Within HSE06 ΔSCF on r2SCAN+rVV10 geometries, a surface Zr atom (bonded to 6 O, and to O of the adsorbate; 1.7 Å below the adsorbate-free surface's top heavy atom) beside reacted BuPO3H2 (split into C4H10O3P (on Zr) and H (on O)) on hydroxylated m-ZrO2(-111) slab with 4.5 bridge-bonded OH per nm² of surface (at a coverage of 0.75/nm²) (remark: its lab check passed, but had no case like this; other products may be lower; less sure for a transition metal in a compound) is found to have a Zr 3d5/2 BE shift from the substrate signal of 0.12 eV.